First-principles data

Calculations on the Ti–vacancy complex (Ti(Ga)–V(Ga)) in β-Ga2O3 in C2/m (charge +1, spin 1/2, on the Ga site with 4 O at a mean 1.84 Å and the Ga site with 4 O at a mean 1.84 Å, about C2 symmetry, nucleus: O with 4 Ga at 1.88 to 2.09 Å, 2.79 Å from the atom with the most spin, mean of 2 alike) with HSE06 (remark: the ground state is unsure; may be spin-contaminated) yield an a_iso(¹⁷O) of -2.90 MHz, an axial component of the ¹⁷O hyperfine tensor, (A∥ − A_iso)/2 of -3.80 MHz, an eQV_zz/h at the ¹⁷O nucleus of -2.33 MHz, an EFG asymmetry parameter η of 0.35, a site spin magnetisation (Voronoi-cell integration) of 0.019 electrons and an integrated s spin density inside the atomic PAW sphere of 0.001 electrons.
Calculations on silicon at the asymmetric Σ9 (111)/(-1-15)[1-10] tilt boundary in face-centered cubic copper (Cu substitutional site, 0.3 Å off the boundary plane, 1 solute/1.00 nm²) with r²SCAN (remark: this method missed its lab check) yield a segregation energy relative to a substitutional site in bulk Cu (negative = favorable segregation) of -0.18 eV.
Calculations on a gain peak (mostly the antisymmetric C-H stretch of CH3 bonded to Si) in the infrared difference spectrum (after less before, reacting groups only, field normal to the surface, 20 cm-1 line width) of the step S-H* + SiMe3(NMe2) → S-SiMe3* + HNMe2 on zinc-blende ZnS(110), with one H2S for each top Zn, a third of them split into SH and H (1.2 nm² cell) with r²SCAN+rVV10 (remark: the product may have lower forms) yield a harmonic wavenumber of 3095 cm⁻¹.
With transition-state theory on RPBE with PBEsol's prefactor, we obtain for an isolated Cu atom adsorbed at the B-type ledge of Ti(0001) (triangular microfacet geometry) (remark: the same calculation in r2SCAN+rVV10 missed its lab check on barriers; the prefactor is assumed, and may be tenfold off) an exchange rate per path for step descent at 25 °C of 490000 s⁻¹, an exchange rate per path for step descent at 100 °C of 1e+07 s⁻¹, an exchange rate per path for step descent at 250 °C of 3.2e+08 s⁻¹ and an exchange rate per path for step descent at 400 °C of 2.2e+09 s⁻¹.